Computed values

Formula; Symmetry; Method; Formation energy per atom [eV/atom]
Li4FeIrO6; C2; r²SCAN+U; -1.79